DFT-r2SCAN predicts that the 119Sn Mössbauer spectrum of La2MgAu4Sn3 (P-4m2) has a mean isomer shift against CaSnO3 or SnO2 of 1.70 mm/s.
DFT-r2SCAN predicts that ZrNb2Al5 (I4/mmm) has a wavelength (dip in reflectance) of 570 nm and a reflectance (dip in reflectance) of 51 %.